DFT (PBE) run on t-HfO₂ finished: a = 3.602 Å, c-axis lattice parameter = 5.240 Å